Computed values

crystal & symmetry & method & result & experimental value \\
\hline
MnTaBr6 & No. 162 & r2SCAN+U & ρ 4.63 g cm⁻³ & - \\
TaNbS2Cl6 & No. 2 & r2SCAN+rVV10 & ρ 3.62 g cm⁻³; energy above the convex hull of competing phases 44 meV atom⁻¹; cohesive energy 4.37 eV per atom & - \\
Na3AlTi2O6 & No. 12 & r2SCAN & ρ 3.86 g cm⁻³; energy above the convex hull of competing phases 37 meV atom⁻¹; cohesive energy 5.47 eV per atom & - \\
layered antiperovskite Li7O2Br3 & No. 139 & PBE & ρ 3.10 g cm⁻³; energy above the convex hull of competing phases 24 meV atom⁻¹; cohesive energy 3.49 eV per atom & - \\
VMnB2 & No. 11 & r2SCAN & ρ 6.03 g cm⁻³; energy above the convex hull of competing phases 75 meV atom⁻¹; cohesive energy 5.69 eV per atom; N(EF) 0.43 per eV per atom & - \\
Fe3O4 & Imma & r2SCAN & ρ 5.26 g cm⁻³; energy above the convex hull of competing phases -33 meV atom⁻¹; cohesive energy 5.26 eV per atom; N(EF) 0.34 per eV per atom & Fe3O4 (Fd-3m): cohesive energy = 3364 kJ/mol (298.15 K, atomisation enthalpy at 298 K); Fe3O4 (cubic, Fd-3m): density = 5.17 g/cm³ (298 K) \\
Tl2NiF4 & No. 139 & r2SCAN+rVV10 & ρ 8.07 g cm⁻³; energy above the convex hull of competing phases -10 meV atom⁻¹; cohesive energy 3.98 eV per atom & - \\
Ti3Ru3Ge2Si & No. 189 & r2SCAN & ρ 7.85 g cm⁻³; cohesive energy 5.83 eV per atom; N(EF) 0.625 per eV per atom & - \\
La3NiSb5 & No. 193 & r2SCAN & ρ 7.26 g cm⁻³; energy above the convex hull of competing phases 171 meV atom⁻¹; cohesive energy 4.16 eV per atom; N(EF) 0.52 per eV per atom & - \\
Co9O10 & P-1 & r2SCAN+U & ρ 6.24 g cm⁻³ & - \\
Cs2Ag2HfS4 & No. 21 & r2SCAN+rVV10 & ρ 5.11 g cm⁻³; energy above the convex hull of competing phases -2 meV atom⁻¹; cohesive energy 4.22 eV per atom & - \\
TlAlTe2 & No. 14 & r2SCAN+rVV10 & ρ 6.24 g cm⁻³; energy above the convex hull of competing phases 40 meV atom⁻¹; cohesive energy 3.29 eV per atom & - \\